Task: estimate the DFT-PBEsol result for Ga₃AsSb₂ (P3̄m1) (remark: without LO-TO splitting).
Answer: ω_max(Γ) 151 cm-1

Task: estimate the r²SCAN+D3(BJ) result for Mo₃SnS₆Se₂ (P3m1) (remark: without LO-TO splitting).
Answer: ω_max(Γ) 448 cm-1

Q: What does DFT-PBEsol give for MgPbHg2S4 (I-42m)?
A: The directional harmonic mean hole mass ⟨1/mh*⟩⁻¹ is 0.771 m_0, the isotropic shear modulus μ (Hill approximation) is 6.45 GPa, the VRH Young's modulus is 18.57 GPa, the c11 is 64.31 GPa and the c12 is 51.25 GPa.

Q: What does LC-ωPBE give for ordered AlP₀.₂₅As₀.₇₅ (R3m)?
A: The calculated minimum direct band gap is 7.914 eV.

Q: What does DFT-PBEsol give for Li₃CrMo₂O₆ (C2/m) (remark: not the ground state; doubtful)?
A: The E_form is -1.95 eV/atom.

Q: What does HSE12s give for SrTi2Pt2 (I4/mmm)?
A: The calculated band gap is 0.00 eV.

Task: estimate the PET-MAD-S 1.6+D3(BJ) (machine-learned potential) result for LaHAt₂ (P6₃/mmc).
Answer: isotropic shear modulus μ (Hill approximation) 14.90 GPa, VRH Young's modulus 37.44 GPa, c11 69.04 GPa, c12 24.96 GPa, c13 8.75 GPa and c33 31.44 GPa

Task: estimate the DFT-PBEsol result for Mg₂CdZnO₄ (I4̄2m).
Answer: orientationally averaged refractive index in the long-wavelength limit 2.049

Q: What does MACE-MPA-0 (machine-learned potential) give for Pd₂AgSb (Fm3̄m)?
A: The B0 is 110 GPa.

Q: What does DFT-HSE06 give for ordered In₀.₂Al₀.₈P (R3m) (on the lattice of InGa4P5)?
A: The calculated minimum direct band gap is 2.833 eV.

Q: What does SevenNet-l3i5+D3(BJ) (machine-learned potential) give for Al₄NP₃ (P4̄m2)?
A: The lowest zone-center optical phonon frequency (negative if imaginary) is 110.8 cm-1.

Q: What does WC give for LaPdGa₂Si (Imm2)?
A: The density of states within about 0.2 eV of the Fermi energy is 0.263 states/eV per atom.

Q: What does DFT-HSE06 give for VHf2NbC4 (Pmmm)?
A: The density of states within about 0.2 eV of the Fermi energy is 0.284 states/eV per atom.

Q: What does DFT-HSE06 give for CrIn₂SbO₈ (Cmmm)?
A: The calculated band gap is 1.58 eV.

Task: estimate the DFT (LDA) result for LaCuAs (P63/mmc) (on the lattice of LaAgAs).
Answer: calculated band gap 0.00 eV

Q: What does DFT-r2SCAN give for LiScSn₂O₆ (R3) (+2.4% uniaxial strain along [0001], other dimensions held)?
A: The lowest zone-center optical phonon frequency (negative if imaginary) is 156.3 cm-1.